Calculated properties

CoSbAsO6 (space group P-31c) was studied in HSE06, where its calculated bandgap energy equals 3.5 eV.
Ta3NbPt (space group P21/m) was studied in r2SCAN, where its reflectivity for light of wavelength 450 nm equals 54 %, its reflectivity for light of wavelength 550 nm equals 60 %, its reflectivity for light of wavelength 633 nm equals 63 % and its reflectivity for light of wavelength 650 nm equals 64 %.
Within r2SCAN, MnAu5Zn4 (space group P4/mmm) is found to have a bulk modulus of 132 GPa.
Within r²SCAN+rVV10, C$_{12}$H$_{24}$N$_{3}$O$_{12}$Sm (space group R3) is found to have a Bader partial charge averaged over N sites of -1.31 e, a Bader partial charge averaged over H sites of 0.27 e, a Bader partial charge averaged over Sm sites of 2.32 e, a Bader partial charge averaged over C sites of 0.88 e and a Bader partial charge averaged over O sites of -1.29 e.
Y3RhZn2 (space group Cmmm) was studied in r2SCAN (remark: metallic, and in good metals electrons carry most of the heat), where its electron thermal conductivity k$_{e}$ at 300 K (WF law) equals 18 W/m·K, its Pugh ratio (K/G) equals 2.17, its longitudinal speed of sound equals 4.44 km/s, its sound velocity v$_{T}$ (shear mode) equals 2.37 km/s, its v$_{m}$ equals 2.65 km/s, its θ$_{D}$ equals 283 K and its κ$_{L}$,min equals 0.66 W/m·K.
Within r2SCAN, Al$_{2}$Au$_{2}$Sr (space group I4/mmm) is found to have an ε″ (interband, 3 eV) of 7.6 and an ε″ (interband, 5 eV) of 4.7.
Within r2SCAN, Ni$_{2}$TiHf (space group P2$_{1}$/m) is found to have an ω$_{p}$ of 3.29 eV, an rms Fermi velocity ⟨v_F²⟩^(1/2) of 3.12 ×10⁵ m/s, a resistivity–mean free path product (ρλ) of 15.4 ×10⁻¹⁶ Ω m², a minimum plasma frequency of 2.99 eV, an ω$_{p}$,max of 3.73 eV and a resistivity × MFP along the best axis of 12.5 ×10⁻¹⁶ Ω m².
RhV$_{2}$Ta (space group P4$_{2}$/mmc) was studied in r2SCAN, where its Bader partial charge averaged over Ta sites equals 0.59 e, its Bader partial charge averaged over V sites equals 0.68 e and its Bader partial charge averaged over Rh sites equals -1.95 e.
Bi$_{3}$RbS$_{5}$ (space group Pnma) was studied in r²SCAN+rVV10, where its avg. Bader vol. (Rb) equals 29.3 Å³, its avg. Bader vol. (Bi) equals 22.5 Å³ and its avg. Bader vol. (S) equals 31.0 Å³.
Within r²SCAN+U, Li4CoO4 (space group P-1) is found to have a Co 3d electron count per atom (filled states) of 6.7, a DOS-weighted average of E − E$_{VBM}$ over occupied Co 3d states of -5.11 eV, an O 2p electron count per atom (filled states) of 5.2 and a DOS-weighted average of E − E$_{VBM}$ over occupied O 2p states of -2.03 eV.
corkite (PbFe$_{3}$PO$_{14}$SH$_{6}$) was studied in r²SCAN+U, where its O 2p electron count per atom (filled states) equals 5.0 and its DOS-weighted average of E − E$_{VBM}$ over occupied O 2p states equals -3.15 eV.
Cr$_{2}$MgS$_{4}$ (space group P-3m1) was studied in r²SCAN+rVV10, where its E$_{f}$ equals -1.2 eV atom⁻¹.